triclinic CuSc23Se24S24 (P1, no. 1) / hybrid DFT (HSE06) / computed band gap: 0.54 eV